Calculated properties

Q: What does HSE06 give for interstitial O near the interface of monoclinic HfO2(001) on amorphous SiO2 (0.3 Å into the monoclinic HfO2 from interface 2, bonded to 2 Si at charge +2, bonded to 2 Si at charge -2) (remark: one site in one model; a metastable level; the defect moves or rebonds away from this site; this method missed its lab check; includes rebonding)?
A: The vertical level above valence band of monoclinic HfO2 (charge -1 to 0) is 0.33 eV, the relaxation energy after the vertical transition (charge -1 to 0) is 2.46 eV and the mass-weighted displacement ΔQ between the charge states (0/-1) is 5.1 amu^½ Å.